Computed values

| compound | space group | method | remark | bulk elastic modulus [GPa] |
|---|---|---|---|---|
| tetragonal Al2 Co1 Cu1 | No. 123 | DFT (PBEsol) | - | 163 |
| RuCuAl4 | P4/mcc | PET-MAD-S 1.6 (machine-learned potential) | doubtful | 115 |
| trigonal Au1 B1 Ti1 | No. 164 | DFT (PBEsol) | - | 181 |
| cubic Al1 Co4 Nb1 | No. 216 | DFT (PBEsol) | - | 241 |
| VSb4 | C2/c | PET-OMat-S (machine-learned potential) | - | 37 |
| Zn2CdHgS3Se | Amm2 | Stillinger-Weber (force field) | - | 69 |
| hexagonal P2 Sr1 Tl2 | No. 194 | PET-OMAD-S (machine-learned potential) | - | 45 |
| Zn2Ge2Bi3As | C2 | HSE06 hybrid DFT | - | 48 |
| NaCaSeCl | R3m | DFT (PBEsol) | - | 28 |
| rhombohedral Ge3 N8 Si3 | No. 166 | DFT (PBEsol) | - | 268 |
| monoclinic Br2 Cl2 Cu2 Hg1 | No. 5 | DFT (PBEsol) | - | 17 |
| trigonal As1 Au2 Ca2 P1 | No. 156 | DFT (PBEsol) | - | 70 |